With DFT-HSE06, we obtain for CdSnAs2 [Ama2] (remark: doubtful: it includes the strain energy of another functional's geometry) a configurational energy (I-42d ordering taken as zero) of 39.76 meV per atom. With DFT-HSE06, we obtain for Mn2Pt3Co4 [C2/m] (-1.2% equibiaxial strain in (001)) a calculated band gap Eg of 0.00 eV. Calculations on CdCu2SiSe4 [I-42m] with rSCAN yield an electron effective mass m* of 0.10 m_e. With DFT-PBEsol, we obtain for ZrSi4C5 [R3m] a ΔHf of -0.11 eV/atom.